With DFT (r2SCAN), we obtain for F11Hf2La [Ibam] a La 5d PDOS per atom integrated over occupied states of 0.8, a La 5d-band center vs. VBM (occupied states) of -2.22 eV, a La 4f PDOS per atom integrated over occupied states of 0.2, a La 4f-band center vs. VBM (occupied states) of -1.45 eV, a Hf 5d PDOS per atom integrated over occupied states of 1.4 and a Hf 5d-band center vs. VBM (occupied states) of -2.77 eV.